{"formula": "indium(III) arsenate", "sg": "I4_1/amd", "expt.": "InAsO4 (phase not stated): formation enthalpy = -233.8 kcal/mol (298 K)", "xc": "r²SCAN", "formation energy from the elements [eV atom⁻¹]": -1.59}
{"formula": "IrCo6", "sg": "P-6m2", "xc": "r²SCAN", "remark": "doubtful: it includes the strain energy of another functional's geometry", "formation energy from the elements [eV atom⁻¹]": 0.05}
{"formula": "Sc4AsTe4", "sg": "I4/m", "xc": "GGA-PBEsol", "formation energy from the elements [eV atom⁻¹]": -1.22}
{"formula": "Rh3Zn2Sb", "sg": "P-3m1", "xc": "GGA-PBEsol", "formation energy from the elements [eV atom⁻¹]": -0.44}
{"formula": "Sc6As2S", "sg": "C2/m", "xc": "PET-OMat-S (machine-learned potential)", "formation energy from the elements [eV atom⁻¹]": -1.08}
{"formula": "PbSnSSe", "sg": "P2_1/m", "xc": "TPSS", "remark": "doubtful: it includes the strain energy of another functional's geometry", "formation energy from the elements [eV atom⁻¹]": -0.52}
{"formula": "NaCrSe2", "sg": "R3m", "xc": "GGA-PBEsol", "formation energy from the elements [eV atom⁻¹]": -0.75}
{"formula": "Ba2Pt6GeAs", "sg": "R-3m", "xc": "r²SCAN+SOC", "remark": "doubtful: it includes the strain energy of another functional's geometry", "formation energy from the elements [eV atom⁻¹]": -0.69}